At the CCSD(T)//ωB97X-D3(BJ) level, the reaction AsO2Br(g) → AsO2(g) + Br(g) (remark: not checked against measurements) shows a 0 K bond dissociation energy of 2.11 eV. According to PBE0-D3(BJ)//ωB97X-D3(BJ), the gas-phase dissociation IrMe(CO)2 → Ir(CO)2 + CH3 (remark: not checked against measurements) has a 0 K bond dissociation energy of 2.39 eV. According to ωB97M-V//ωB97X-D3(BJ), the gas-phase dissociation Mo(cod)(CO)3 → Mo(CO)3 + cod (cod: 1,5-cyclooctadiene) (remark: not checked against measurements) has a 0 K bond dissociation energy of 2.30 eV. At the r2SCAN-D4//ωB97X-D3(BJ) level, the gas-phase dissociation CH2OMe → HCHO + CH3 (parent molecule: methoxymethyl radical) (remark: not checked against measurements) shows a 0 K bond dissociation energy of 0.40 eV. According to ωB97M-V//ωB97X-D3(BJ), the gas-phase dissociation LaCl2(SMe) → LaCl(SMe) + Cl (remark: not checked against measurements) has a 0 K bond dissociation energy of 5.46 eV. At the ωB97M-V//ωB97X-D3(BJ) level, the gas-phase dissociation HfMe(NMe2)2 → HfMe(NMe2) + NMe2 (remark: not checked against measurements; the spin-orbit correction may lower a closed shell slightly too much) shows a 0 K bond dissociation energy of 3.78 eV. At the B2GP-PLYP-D3(BJ)//ωB97X-D3(BJ) level, the gas-phase dissociation Hf(NEtMe)3 → Hf(NEtMe)2 + NEtMe (remark: not checked against measurements) shows a 0 K bond dissociation energy of 3.88 eV. At the ωB97M-V//ωB97X-D3(BJ) level, the gas-phase dissociation ZnMe(SiMe3) → Zn(SiMe3) + CH3 (remark: not checked against measurements) shows a 0 K bond dissociation energy of 3.01 eV. At the B2GP-PLYP-D3(BJ)//ωB97X-D3(BJ) level, the gas-phase dissociation InH2(NiPr2) → InH2 + NiPr2 (remark: not checked against measurements) shows a 0 K bond dissociation energy of 2.77 eV. According to PBE0-D3(BJ)//ωB97X-D3(BJ), the reaction BCl2(PH3)(g) → BCl(PH3)(g) + Cl(g) (remark: not checked against measurements; a ground state's spin is unsure; a ligand is only loosely held, with no true bond) has a 0 K bond dissociation energy of 4.69 eV. At the B2GP-PLYP-D3(BJ)//ωB97X-D3(BJ) level, the gas-phase dissociation Y(vinyl)Cl2 → Y(vinyl)Cl + Cl (remark: not checked against measurements) shows a 0 K bond dissociation energy of 5.35 eV. At the B2GP-PLYP-D3(BJ)//ωB97X-D3(BJ) level, the reaction NFBr2(g) → NFBr(g) + Br(g) (remark: not checked against measurements) shows a 0 K bond dissociation energy of 1.09 eV. At the PBE0-D3(BJ)//ωB97X-D3(BJ) level, the gas-phase dissociation RuCl2Br2 → RuClBr2 + Cl (remark: not checked against measurements) shows a 0 K bond dissociation energy of 2.48 eV. At the B2GP-PLYP-D3(BJ)//ωB97X-D3(BJ) level, the reaction InH3(OH2)(g) → InH2(OH2)(g) + H(g) (remark: not checked against measurements) shows a 0 K bond dissociation energy of 3.04 eV. At the B2GP-PLYP-D3(BJ)//ωB97X-D3(BJ) level, the unimolecular gas-phase decomposition of SnCl3(OSiH3) to SnCl3 + SiH3O (remark: not checked against measurements) shows a 0 K bond dissociation energy of 3.87 eV. According to PBE0-D3(BJ)//ωB97X-D3(BJ), the reaction MoCl4I(g) → MoCl4(g) + I(g) (remark: not checked against measurements) has a 0 K bond dissociation energy of 0.69 eV. At the r2SCAN-D4//ωB97X-D3(BJ) level, the gas-phase dissociation TiCl(OMe)2 → TiCl(OMe) + OCH3 (remark: not checked against measurements) shows a 0 K bond dissociation energy of 4.56 eV. According to PBE0-D3(BJ)//ωB97X-D3(BJ), the gas-phase dissociation MoO2Cl2(OMe2) → MoOCl2(OMe2) + O (remark: not checked against measurements) has a 0 K bond dissociation energy of 5.46 eV. According to r2SCAN-D4//ωB97X-D3(BJ), the gas-phase dissociation RhCp(CNMe) → RhCp + CNMe (CNMe: methyl isocyanide) (remark: not checked against measurements; a ground state's spin is unsure) has a 0 K bond dissociation energy of 2.27 eV. At the ωB97M-V//ωB97X-D3(BJ) level, the gas-phase dissociation InMePh → InMe + Ph (remark: not checked against measurements) shows a 0 K bond dissociation energy of 1.55 eV. According to r2SCAN-D4//ωB97X-D3(BJ), the reaction GaH3(AsH3)(g) → GaH2(AsH3)(g) + H(g) (remark: not checked against measurements) has a 0 K bond dissociation energy of 3.31 eV. According to B2GP-PLYP-D3(BJ)//ωB97X-D3(BJ), the gas-phase dissociation MoO2MeCl → Mo(O)MeCl + O (remark: not checked against measurements) has a 0 K bond dissociation energy of 6.73 eV. At the CCSD(T)//ωB97X-D3(BJ) level, the reaction RuH2(CO)3(g) → RuH(CO)3(g) + H(g) (remark: not checked against measurements) shows a 0 K bond dissociation energy of 3.01 eV. According to r2SCAN-D4//ωB97X-D3(BJ), the gas-phase dissociation TaO2H → Ta(O)H + O (remark: not checked against measurements; a ground state's spin is unsure) has a 0 K bond dissociation energy of 7.30 eV.